{"formula": "Ga-Zn-O in the amorphous phase (Ga:Zn at. ratio 2:1)", "case": "O atom (bonded to 1 Ga and 2 Zn; 2.17 Å from the defect) at an O vacancy holding one H (charge +1; as H on metal; the missing O was bonded to 2 Ga and 1 Zn; nearest metals Ga at 2.1 Å, Zn at 2.4 Å, Ga at 2.5 Å, Ga at 2.6 Å and Zn at 3.2 Å)", "xc": "HSE06 on r²SCAN geometries", "remark": "such values missed their lab check; a learned potential made the glass", "quadrupole coupling C_Q of ¹⁷O [MHz]": 6.19}
{"formula": "In-Ga-O in the amorphous phase (In:Ga at. ratio 1:2)", "case": "In atom (bonded to 5 O at 2.05 to 2.16 Å), defect-free, quenched sample 6", "xc": "LAK on r²SCAN geometries", "remark": "such values missed their lab check, which had only other elements; a learned potential made the glass", "quadrupole coupling C_Q of ¹¹⁵In [MHz]": 79}
{"formula": "Mg/Ir(100), single adatom at a close-packed step", "xc": "transition-state theory on PBEsol with r²SCAN+rVV10's prefactor", "remark": "the same calculation in r2SCAN+rVV10 missed its lab check on barriers", "rate per path of hopping along the step's foot (25 °C) [s⁻¹]": 530000, "rate per path of hopping along the step's foot (100 °C) [s⁻¹]": 1.3e+07, "rate per path of hopping along the step's foot (250 °C) [s⁻¹]": 5.4e+08, "rate per path of hopping along the step's foot (400 °C) [s⁻¹]": 4.2e+09}
{"formula": "a Si dangling bond (backed by three O) near the interface of SiO2 on Si0.5Ge0.5(001) strained to Si", "case": "3.6 Å into the amorphous SiO2 from interface 2, total charge 0, reaction: Si-H + H2O → Si-OH + H2", "xc": "RPBE", "remark": "one path at one site in one model; an end point may not be fully relaxed; not checked against measurements", "forward barrier [eV]": 1.40}
{"formula": "interstitial H in amorphous In-Sn oxide (In:Sn = 5:1)", "xc": "HISS + transition-state theory with r²SCAN prefactors", "remark": "a learned potential made the glass; the activation energy is too high, to judge by measurements on In-Ga-Zn oxides", "standard deviation over samples of the activation energy of the defect's diffusivity (charge +1, 100 to 400 °C) [eV]": 0.08}
{"formula": "Si0.5Ge0.5(100)(2×1) with two H per dimer (one on each atom)", "case": "etch step (*Si)2Si(OH)2 + H2O(g) + H2O(g) → (*Si)Si(OH)3 + *SiH + H2O(g) (H2O breaking the Si-Si back bond, with a second H2O as the proton's relay; once the site has reacted with 1 H2O), at the Si that starts bonded to O at 1.64, O at 1.65, Si at 2.36 and Si at 2.36 Å, whose 2.36 Å bond breaks, 1.22 nm² cell", "xc": "HSE06-D3(BJ)//r²SCAN+rVV10", "remark": "not checked against measurements; one random arrangement of the alloy", "co-adsorption energy of both molecules before reaction (negative if bound) [eV]": -1.04, "reaction energy (from the separated reactants to the separated products) [eV]": -0.69, "reaction energy (from the separated reactants to the separated products, at the best site found) [eV]": -0.77, "reaction energy (from the separated reactants to the adsorbed products, before desorption) [eV]": -0.98, "desorption energy of the gaseous product [eV]": 0.29}
{"formula": "interstitial hydrogen near the GeO2/Ge(110) heterointerface", "case": "4.8 Å into the amorphous GeO2 from interface 2, bonded to 1 O at charge +1, bonded to 1 O at charge -1", "xc": "TASK", "remark": "one site in one model; a metastable level in HSE06; the H stays a proton, with its electrons on the stack's own atoms; its depth differs with its charge; the same calculation in HSE06 missed its lab check", "transition level above valence band of Ge (0/-1) [eV]": 0.48}
{"formula": "AlAs", "sg": "F-43m", "case": "Mg on Al's site at the Al core of the 30° Shockley partial, Burgers vector 1/6⟨112⟩, line along ⟨110⟩, glide plane (111), core structure: glide set, with its core atoms paired along the line, one defect per 16.1 Å of line", "xc": "r²SCAN", "distance from Mg to its nearest atom (in the bulk, charge -1) [Å]": 2.55, "Löwdin charge of Mg (in the bulk, charge -1) [e]": 1.44}
{"formula": "hydroxylated monoclinic HfO2(001) slab carrying 7.6 bridging OH groups per square nanometer", "case": "band of the Hf-O stretch of OH bonded to three Hf (one mode per cell) at the reacting site after the step O-H* + HfCl4 → O-HfCl3* + HCl, 1.1 nm² cell", "xc": "rev-vdW-DF2", "remark": "not checked against measurements; the product may have lower forms; less sure, as it couples to atoms that were held", "infrared intensity (per cell, field normal to the surface) [km/mol]": 5.4}
{"formula": "reaction MoH2(EtCp)2* → MoH2(EtCp)* + (EtCp)* on Mo(110) precovered with 9.1 H per nm²", "case": "1.75 nm² cell", "xc": "harmonic transition-state theory on optB88-vdW//rev-vdW-DF2", "remark": "the same calculation in rev-vdW-DF2 missed its lab check on clean surfaces' barriers; only an estimate, as no saddle converged; may be too fast, as any rise to the separated fragments isn't counted", "log10 of the reaction probability per collision from the gas (300 °C, if the layer doesn't block it)": 0.0}
{"formula": "hexagonal La2O3(0001) with 0.8 HF nm⁻² adsorbed on the initially clean surface", "case": "1.20 nm² cell", "xc": "r²SCAN+rVV10", "remark": "a rebuilt layer, which a real surface needn't reach", "mean Bader charge (added F bonded to 3 La) [e]": -0.84, "mean F-La bond length (added F bonded to 3 La) [Å]": 2.531}
{"formula": "the aqueous cleavage of the Si-N bond of Si(NHSiH3)(OH)2-NHSiH3 (a cluster model of silicon nitride) by HF2⁻ with NH4⁺", "case": "3 further explicit waters, etchant at 1 mol/L, its parts already together, associative path", "xc": "ωB97M-V/C-PCM//B3LYP-D4", "remark": "this method missed its lab check", "Gibbs energy of the product complex relative to the separated reactants (25 °C) [kJ/mol]": -20.1}